Simulation summary

crystal, space group, theory, remark, result
PtCu2Al2, #12, PBEsol, doubtful: it includes the strain energy of another functional's geometry, energy of formation -0.5 eV per atom
MnFeGe2, #4, PET-OMat-S (machine-learned potential), -, bulk modulus 120 GPa